DFT results

r2SCAN+U predicts that Eu2TeF2 (I4/mmm) has a mean local plus induced spin moment per Eu atom of 6.99 Bohr magnetons.
DFT-r2SCAN gives tetragonal Sc2TiPtN (P4/mmm) a real relative permittivity (n² − k²) at 633 nm of 6.6 and an imaginary dielectric function ε2(633 nm) of 14.
DFT-r2SCAN gives alpha-CdSO4 a C44 of 39.8 GPa, a C55 of 23.3 GPa and a C66 of 22.2 GPa.
DFT-r2SCAN predicts that Hf2TaSn (P4/mmm) has a wavelength at the reflectance minimum of 510 nm and a dip reflectance of 45 %.